First-principles data

wurtzite AlN (space group P63mc), Si on Al's site next to interstitial N, charge -1, spin 1/2, about C1 symmetry, nucleus: N with 1 N at 1.47 Å, 1 Si at 1.71 Å and 3 Al at 2.00 to 2.22 Å, part of the defect, 1.71 Å from the atom with the most spin
functional: r2SCAN on HSE06 geometries
remark: this charge is never the stable one
quadrupolar coupling constant CQ for nitrogen-14: 5.53 MHz
Voronoi spin population of the atom: -0.001 electrons